DFT results

formula  space group  case  theory  principal ¹⁷O hyperfine value (smallest in size) [MHz]  principal ¹⁷O hyperfine value (middle in size) [MHz]  principal ¹⁷O hyperfine value (largest in size) [MHz]  core-polarization part of the isotropic ¹⁷O hyperfine coupling [MHz]
α-Al2O3  R-3c, No. 167  N–Cu defect pair (N_O–Cu_i), charge +3, spin 3/2, about C1 symmetry, nucleus: O with 4 Al at 1.90 to 2.13 Å and 1 Cu at 1.92 Å, 2.74 Å from the atom with the most spin, mean of 2 alike  HSE  -3.80  -4.30  -31.8  7.31